Calculated properties

monoclinic ordered AlP0.5As0.5 (P21/m) by PBEsol -> G_VRH 38.16 GPa, Hill-averaged Young's modulus 97.01 GPa, isotropic Poisson ratio (VRH) 0.271, theoretical Vickers hardness (Hv, empirical model) 5.761 GPa, polycrystalline P-wave velocity 6.400 km/s
rhombohedral ordered Rb0.8Na0.2H (R-3m) by PBEsol -> G_VRH 7.50 GPa, Hill-averaged Young's modulus 18.99 GPa, C11 20.44 GPa, C12 11.49 GPa, C13 7.75 GPa
rhombohedral NiPbO3 (nickel lead oxide) (R-3) by HISS (remark: doubtful: it relaxed to a cell whose proportions differ from the given one's by over 8%) -> G_VRH 17.85 GPa, Hill-averaged Young's modulus 43.47 GPa, C11 165.9 GPa, C12 45.87 GPa, C13 2.24 GPa, C33 2.99 GPa
atokite (Pd3Sn) by PBEsol -> G_VRH 67.18 GPa, Hill-averaged Young's modulus 179.2 GPa, C11 245.7 GPa, C12 146.2 GPa, C44 82.11 GPa, isotropic Poisson ratio (VRH) 0.334
Na3EuBi2S6 (C2/m) by PET-OMat-S (machine-learned potential) -> G_VRH 23.00 GPa, Hill-averaged Young's modulus 57.88 GPa, max. Γ phonon freq. (computed cell) 238.8 cm-1, alloy formation enthalpy from the R-3m parent compounds NaEuS2 and NaBiS2 -9.387 meV/atom, isotropic Poisson ratio (VRH) 0.258, polycrystalline P-wave velocity 3.872 km/s
tetragonal AgGa2PTe2 (I-4m2) by SevenNet-0 (machine-learned potential) -> G_VRH 15.63 GPa, Hill-averaged Young's modulus 41.97 GPa, C11 65.57 GPa, C12 26.43 GPa, C13 37.25 GPa, C33 70.67 GPa
tetragonal Ta-Au-Al compound Ta2AuAl (I4/mmm) by SevenNet-l3i5 (machine-learned potential) -> G_VRH 39.42 GPa, Hill-averaged Young's modulus 110.9 GPa, C11 220.4 GPa, C12 178.5 GPa, C13 180.2 GPa, C33 271.1 GPa
tetragonal ScAgS2 (scandium silver sulfide) (P-421m) by PET-OMat-S (machine-learned potential) -> G_VRH 35.11 GPa, Hill-averaged Young's modulus 90.19 GPa, C11 112.4 GPa, C12 46.68 GPa, C13 52.26 GPa, C33 101.2 GPa
rhombohedral ordered Ba0.25Ca0.75Si2 (R32) by PBEsol -> G_VRH 25.97 GPa, Hill-averaged Young's modulus 68.65 GPa, max. Γ phonon freq. (computed cell) 447.2 cm-1, alloy formation enthalpy from the P4332 parent compounds BaSi2 and CaSi2 6.966 meV/atom, isotropic Poisson ratio (VRH) 0.322, polycrystalline P-wave velocity 5.703 km/s
Ta3Ir2NiZnAl2 (Amm2) by MACE-MPA-0 (machine-learned potential) -> G_VRH 77.20 GPa, Hill-averaged Young's modulus 205.5 GPa, isotropic Poisson ratio (VRH) 0.331, polycrystalline P-wave velocity 4.774 km/s, speed of sound (shear waves, polycrystal) 2.399 km/s, Debye temperature ΘD from the average sound velocity 323.3 K
MgCd3SeTe3 (Pm) by MACE-MPA-0 (machine-learned potential) -> G_VRH 12.24 GPa, Hill-averaged Young's modulus 32.86 GPa, isotropic Poisson ratio (VRH) 0.342, polycrystalline P-wave velocity 3.206 km/s, speed of sound (shear waves, polycrystal) 1.571 km/s, Debye temperature ΘD from the average sound velocity 161.4 K
Be2Zn3S3Se2 (R3m) by PET-OMat-S (machine-learned potential) -> G_VRH 38.18 GPa, Hill-averaged Young's modulus 96.95 GPa, C11 120.4 GPa, C12 46.80 GPa, C13 36.94 GPa, C33 150.3 GPa
cubic La-Sn compound La3Sn (Pm-3m) by PET-OMAD-S (machine-learned potential) -> G_VRH 20.70 GPa, Hill-averaged Young's modulus 54.15 GPa, C11 67.55 GPa, C12 36.65 GPa, C44 25.19 GPa, max. Γ phonon freq. (computed cell) 109.0 cm-1
rhombohedral Rb3YBr6 (rubidium yttrium bromide) (R-3) by PBEsol -> G_VRH 4.08 GPa, Hill-averaged Young's modulus 11.00 GPa, C11 21.90 GPa, C12 12.30 GPa, C13 7.95 GPa
LaAu2Zn2B (P4/mmm) by MACE-MPA-0 (machine-learned potential) -> G_VRH 35.98 GPa, Hill-averaged Young's modulus 95.79 GPa, C11 166.2 GPa, C12 55.79 GPa, C13 68.16 GPa, C33 135.6 GPa
cubic Zr-Ag-Ga compound ZrAgGa (F-43m) by PET-OMat-S (machine-learned potential) -> G_VRH 35.81 GPa, Hill-averaged Young's modulus 95.86 GPa, C11 130.5 GPa, C12 83.08 GPa, C44 47.18 GPa, isotropic Poisson ratio (VRH) 0.339
hexagonal Mg3CuAl3Ge2 (magnesium copper aluminum germanide) (P-62m) by PET-MAD-S 1.6 (machine-learned potential) -> G_VRH 34.64 GPa, Hill-averaged Young's modulus 88.93 GPa, C11 113.3 GPa, C12 50.37 GPa, C13 39.72 GPa, C33 130.0 GPa
orthorhombic Ti4Si3Pt (Cmmm) by PET-MAD-S 1.6 (machine-learned potential) -> G_VRH 83.93 GPa, Hill-averaged Young's modulus 213.9 GPa, isotropic Poisson ratio (VRH) 0.275, polycrystalline P-wave velocity 6.317 km/s, speed of sound (shear waves, polycrystal) 3.522 km/s, Debye temperature ΘD from the average sound velocity 479.4 K
tetragonal Cd2SnSiN4 (I-4) by PET-OMAD-S (machine-learned potential) -> G_VRH 60.56 GPa, Hill-averaged Young's modulus 159.9 GPa, C11 209.1 GPa, C12 118.7 GPa, C13 125.1 GPa, C33 178.1 GPa
tetragonal La-Pd-Sn compound LaPd5Sn2 (I4/mmm) by PET-OMAD-S (machine-learned potential) -> G_VRH 23.49 GPa, Hill-averaged Young's modulus 66.25 GPa, max. Γ phonon freq. (computed cell) 179.2 cm-1, isotropic Poisson ratio (VRH) 0.410, polycrystalline P-wave velocity 3.843 km/s, speed of sound (shear waves, polycrystal) 1.500 km/s
rhombohedral CaYAsS (R3m) by PET-OMat-S (machine-learned potential) -> G_VRH 41.38 GPa, Hill-averaged Young's modulus 101.0 GPa, C11 115.4 GPa, C12 33.43 GPa, C13 35.16 GPa, C33 103.8 GPa
rhombohedral Cd3Hg2SeTe4 (R3m) by PBEsol -> G_VRH 13.93 GPa, Hill-averaged Young's modulus 37.71 GPa, C11 66.11 GPa, C12 34.10 GPa, C13 29.29 GPa, C33 69.14 GPa
trigonal BaBiSbO6 (P312) by MACE-MPA-0 (machine-learned potential) -> G_VRH 31.06 GPa, Hill-averaged Young's modulus 81.28 GPa, C11 159.9 GPa, C12 81.99 GPa, C13 32.85 GPa, C33 80.89 GPa
RbAlBr6 (P1) by PBEsol -> G_VRH 2.49 GPa, Hill-averaged Young's modulus 6.44 GPa, isotropic Poisson ratio (VRH) 0.295, polycrystalline P-wave velocity 1.630 km/s, speed of sound (shear waves, polycrystal) 0.879 km/s
α-CdSO4 by r2SCAN -> G_VRH 29.82 GPa, Hill-averaged Young's modulus 78.40 GPa, isotropic Poisson ratio (VRH) 0.315, polycrystalline P-wave velocity 4.835 km/s, speed of sound (shear waves, polycrystal) 2.515 km/s
tetragonal Zr-In-Al compound ZrInAl2 (P4/mmm) by PET-OMAD-S (machine-learned potential) -> G_VRH 41.95 GPa, Hill-averaged Young's modulus 109.8 GPa, C11 134.1 GPa, C12 100.2 GPa, C13 63.78 GPa, C33 141.8 GPa
tetragonal CaPt3B (calcium platinum boride) (P4mm) by PET-OMAD-S (machine-learned potential) -> G_VRH 39.06 GPa, Hill-averaged Young's modulus 108.8 GPa, C11 228.8 GPa, C12 144.0 GPa, C13 142.6 GPa, C33 207.4 GPa
orthorhombic HfMo2Si6 (hafnium molybdenum silicide) (C222) by PET-OMat-S (machine-learned potential) -> G_VRH 121.5 GPa, Hill-averaged Young's modulus 297.0 GPa, isotropic Poisson ratio (VRH) 0.222, polycrystalline P-wave velocity 6.998 km/s, speed of sound (shear waves, polycrystal) 4.182 km/s, Debye temperature ΘD from the average sound velocity 567.5 K
Mg3AsCl3 (Pm-3m) by PET-OMAD-S (machine-learned potential) -> G_VRH 35.74 GPa, Hill-averaged Young's modulus 88.13 GPa, C11 108.4 GPa, C12 28.33 GPa, C44 33.12 GPa, isotropic Poisson ratio (VRH) 0.233
orthorhombic IrGe2 (iridium germanide) (Pnnm) by PET-OMat-S (machine-learned potential) -> G_VRH 58.32 GPa, Hill-averaged Young's modulus 152.9 GPa, isotropic Poisson ratio (VRH) 0.311, polycrystalline P-wave velocity 4.476 km/s, speed of sound (shear waves, polycrystal) 2.343 km/s, Debye temperature ΘD from the average sound velocity 300.1 K
chromatite (CaCrO4) by PET-OMAD-S (machine-learned potential) -> G_VRH 31.44 GPa, Hill-averaged Young's modulus 82.76 GPa, C11 138.3 GPa, C12 24.07 GPa, C13 45.35 GPa, C33 181.7 GPa
monoclinic Mg2NbO3 (magnesium niobium oxide) (C2/m) by CHGNet 0.3.0 (machine-learned potential) -> G_VRH 38.65 GPa, Hill-averaged Young's modulus 108.9 GPa, max. Γ phonon freq. (computed cell) 552.8 cm-1, isotropic Poisson ratio (VRH) 0.409, polycrystalline P-wave velocity 6.969 km/s, speed of sound (shear waves, polycrystal) 2.734 km/s